Simulation summary

With MACE-MPA-0+D3(BJ) (machine-learned potential), we obtain for BaHfAs2O8 (space group P-3m1, No. 164) a G_VRH of 35.81 GPa, a Hill Young's modulus EH of 90.73 GPa, an elastic constant C11 of 144.1 GPa, an elastic constant C12 of 70.51 GPa, an elastic constant C13 of 29.50 GPa and an elastic constant C33 of 79.94 GPa.

Calculations on Li3SbO4 (space group C2/m, No. 12) with RPA@r²SCAN (remark: doubtful: it includes the strain energy of another functional's geometry) yield an enthalpy of formation of -2.03 eV atom⁻¹.